Computed values

According to ωB97M-V/SMD//B3LYP-D4, the first intermediate in the aqueous cleavage of the Sn-O bond of Sn(CH3)(OH)2-OSn(OH)2CH3 (a cluster model of a tin-oxo resist) by H2PO4⁻ (3 further explicit waters, etchant at 1 mol/L, a path on which the metal first binds the new group; at this point: with the bond whole and a new group other than water on the metal) has a bond order (Wiberg) of the Sn–O linkage to the departing fragment of 0.64, an IAO atomic charge at the Sn centre of 1.83 e and a leaving-oxygen IAO charge of -1.01 e.